{"compound": "SnO", "system": "2D sheet", "method": "HSE06@PBE", "calculated min. direct gap [eV]": 3.671}
{"compound": "tetragonal TiPbO3", "space_group": "No. 99", "method": "PBE0", "calculated min. direct gap [eV]": 4.296}
{"compound": "MoS2", "system": "2D sheet", "method": "PBEsol", "calculated min. direct gap [eV]": 1.815}
{"compound": "ZrPbO3", "space_group": "No. 221", "system": "in the PbTiO3 lattice", "method": "PBE+SOC", "calculated min. direct gap [eV]": 2.192}
{"compound": "ZrAl2ZnN4", "space_group": "No. 6", "method": "HSE06@PBE", "calculated min. direct gap [eV]": 3.819}
{"compound": "Zn4SSe2Te", "space_group": "No. 156", "system": "biaxial ε∥ = +2.4%, (0001) plane", "method": "HSE06@PBE", "calculated min. direct gap [eV]": 1.249}
{"compound": "GeS2", "space_group": "I-42d", "system": "+3% uniaxial strain along [110], other dimensions held", "method": "HSE06@PBE", "calculated min. direct gap [eV]": 3.577}
{"compound": "PbSi4C5", "space_group": "No. 160", "system": "biaxial ε∥ = -3.6%, (0001) plane", "method": "GFN1-xTB (tight binding)", "calculated min. direct gap [eV]": 2.087}